DFT results

V2CoIr [P4/mmm] / DFT-r2SCAN / real part ε_1 of the complex permittivity for 633 nm light -0.09 / imaginary permittivity ε″ at 633 nm 46
Ba6TeSe2S3 [C2/m] / r2SCAN+rVV10 / elastic stiffness C11 90.6 GPa / elastic stiffness C12 15.9 GPa / elastic stiffness C13 17.6 GPa / elastic stiffness C22 71.5 GPa / elastic stiffness C23 37.5 GPa / elastic stiffness C33 69.3 GPa
CsNa2CrH6 [Pnnm] / r2SCAN shifted to the HSE06 gap / direct optical absorption onset E_onset at 1 μm⁻¹ 4.61 eV / calculated onset energy in excess of the band gap E_g 0.59 eV / direct optical absorption onset E_onset at 10 μm⁻¹ 5.18 eV / optical absorption coefficient for vertical transitions at a wavelength of 589 nm 0.00 per μm / ideal solar cell efficiency η (thickness L = 0.5 μm, direct absorption) 0.0 %
CoNi2Pt [P4/mmm] / DFT-r2SCAN / real part ε_1 of the complex permittivity for 633 nm light -10 / imaginary permittivity ε″ at 633 nm 31
FrCuPuTe3 [Cmcm] / r2SCAN+rVV10 / conduction-band effective mass along c 6.3 m_e
NaCa2RhO4 [Cmmm] / DFT-r2SCAN / mean atoms-in-molecules (AIM) charge on Na 0.86 e / mean atoms-in-molecules (AIM) charge on Ca 1.53 e / mean atoms-in-molecules (AIM) charge on Rh 1.21 e / mean atoms-in-molecules (AIM) charge on O -1.28 e
Rb11O5I [C2/m] / r2SCAN+rVV10 / average QTAIM atomic volume of Rb 29.0 Å³ / average QTAIM atomic volume of O 22.2 Å³ / average QTAIM atomic volume of I 54.5 Å³
C8H9I3O2Te [P-1] / r2SCAN+rVV10 / energy offset between the first and second valence bands 0.11 eV
La2Pt6InB [R-3m] / DFT-r2SCAN / formation energy per atom -0.9 eV atom⁻¹
Nd2TeO6 [P212121] / DFT-r2SCAN / compression modulus 129 GPa
La6GaSb2 [P-62m] / r2SCAN+rVV10 / elastic shear modulus 25.3 GPa / Young's modulus 64.8 GPa / ν 0.28 / mass density 6.44 g/cm³ / bulk modulus under hydrostatic loading 48.9 GPa / universal anisotropy factor A_U 0.14
KCdPS4 [P2_1/m] / r2SCAN+rVV10 / effective mass of electrons 0.86 m_e
Ca4Te2SeS [P2/m] / r2SCAN+rVV10 / calculated minimum direct band gap 1.76 eV / calculated electronic band gap E_g with SOC included 1.52 eV
K2USnSe4 [P2/m] / r2SCAN+rVV10 / barycentre of the filled part of the Sn 5s band referenced to the valence band edge E_v -5.42 eV / number of 5p electrons per tin atom in filled states 1.7 / number of 4p electrons per selenium atom in filled states 4.7 / barycentre of the filled part of the Se 4p band referenced to the valence band edge E_v -2.54 eV
YSc2Se [Cmcm] / DFT-r2SCAN / saturation magnetisation μ_0M_s 0.11 T / Fermi-level spin polarization 36 %
FePd4Ag [Pmmm] / DFT-r2SCAN / mean atoms-in-molecules (AIM) charge on Fe 0.77 e / mean atoms-in-molecules (AIM) charge on Pd -0.22 e / mean atoms-in-molecules (AIM) charge on Ag 0.12 e
Tl2FeSnCl6 [P-1] / r2SCAN+U+rVV10 / EFG V_zz (Tl) -4.25 ×10²¹ V/m² / asymmetry parameter of the electric field gradient at Tl 0.19 / EFG V_zz (Fe) 18.4 ×10²¹ V/m² / asymmetry parameter of the electric field gradient at Fe 0.06 / EFG V_zz (Sn) 1.64 ×10²¹ V/m² / asymmetry parameter of the electric field gradient at Sn 0.81
TcBr2 [C2/m] / r2SCAN+rVV10 / EFG V_zz (Tc) 35.1 ×10²¹ V/m² / asymmetry parameter of the electric field gradient at Tc 0.08 / magnitude of C_Q(Tc) 109 MHz / highest NQR transition frequency for Tc 18.2 MHz
Sc2Zn15Ga2 [R-3m] / DFT-r2SCAN / absorptive part of the interband relative permittivity at 3 eV 25 / absorptive part of the interband relative permittivity at 5 eV 5.0
ordered Zr0.5Ti0.5Cr2 [F-43m] / DFT-r2SCAN / zirconium 4d density of states at the Fermi energy per eV per zirconium atom 0.34 / titanium 3d density of states at the Fermi energy per eV per titanium atom 0.55 / chromium 3d density of states at the Fermi energy per eV per chromium atom 0.35
CsTl(SH)2 [I4/m] / r2SCAN+rVV10 / mean atoms-in-molecules (AIM) charge on Cs 0.80 e / mean atoms-in-molecules (AIM) charge on Tl 0.58 e / mean atoms-in-molecules (AIM) charge on H -0.05 e / mean atoms-in-molecules (AIM) charge on S -0.64 e
NbFe4Pd [F-43m] / DFT-r2SCAN / optical reflectivity R at 450 nm 54 % / optical reflectivity R at 550 nm 62 % / optical reflectivity R at 633 nm 59 % / optical reflectivity R at 650 nm 59 %
TiNbGeC [P-6m2] / DFT-r2SCAN / number of 4p electrons per germanium atom in filled states 2.8 / occupied Ge 4p band centre relative to E_F -3.39 eV / number of 2p electrons per carbon atom in filled states 3.3 / occupied C 2p band centre relative to E_F -4.23 eV
LiFeP3O9 [P2_12_12_1] / r2SCAN+U shifted to the HSE06 gap / direct optical absorption onset E_onset at 1 μm⁻¹ 6.93 eV / calculated onset energy in excess of the band gap E_g 2.74 eV / direct optical absorption onset E_onset at 10 μm⁻¹ 7.49 eV / optical absorption coefficient for vertical transitions at a wavelength of 589 nm 0.00 per μm / ideal solar cell efficiency η (thickness L = 0.5 μm, direct absorption) 0.0 %
Ba3Zn2As4 [C2/m] / r2SCAN+rVV10 / CIE 1976 lightness 69 / a* value -3 / CIELAB yellow-blue coordinate b* -2 / CIELAB chroma 3
SrCaMnF6 [P312] / r2SCAN+U shifted to the HSE06 gap / direct optical absorption onset E_onset at 1 μm⁻¹ 6.97 eV / calculated onset energy in excess of the band gap E_g 1.61 eV / direct optical absorption onset E_onset at 10 μm⁻¹ 8.86 eV / optical absorption coefficient for vertical transitions at a wavelength of 589 nm 0.00 per μm / ideal solar cell efficiency η (thickness L = 0.5 μm, direct absorption) 0.0 %
Ba2OBr2 [Ibam] / r2SCAN+rVV10 / conduction-band effective mass along c 0.49 m_e / electron effective mass along the b axis 0.52 m_e / electron mass parallel to the a-axis 0.83 m_e
K2SiP2 [Ibam] / r2SCAN+rVV10 / m_e* (DOS) 1.3 m_e / electron effective density of states (Nc) at 300 K 3.8e+19 cm^-3 / energy separation to the next conduction band 0.17 eV / m_h* 1.1 m_e / hole density-of-states effective mass 1.8 m_e / valence band effective density of states N_v at 300 K 5.9e+19 cm^-3
CsLiCu2Cl4 [I222] / r2SCAN+rVV10 / EFG V_zz (Cs) 6.06 ×10²¹ V/m² / asymmetry parameter of the electric field gradient at Cs 0.36 / magnitude of C_Q(Cs) 0.503 MHz / highest NQR transition frequency for Cs 0.106 MHz / EFG V_zz (Li) 0.027 ×10²¹ V/m² / asymmetry parameter of the electric field gradient at Li 0.37
La3Cr4AmO12 [Pm] / r2SCAN+U / net spin moment 0.3 μB per atom
LaFe4B [P6/mmm] / DFT-r2SCAN / CIE 1976 lightness 79 / a* value -1 / CIELAB yellow-blue coordinate b* 2 / CIELAB chroma 2
BaMg2AgZn [I4mm] / DFT-r2SCAN / ρλ along the worst axis 16.1 ×10⁻¹⁶ Ω m²